| crystal | space group | system | method | total energy per atom referenced to zero strain [meV per atom] | uniaxial stress (+ tensile, − compressive) [GPa] |
|---|---|---|---|---|---|
| Pt4NiCu3 | P4/mmm | +3% uniaxial strain along [100], other dimensions held | PET-OMat-S (machine-learned potential) | 9.385 | 7.114 |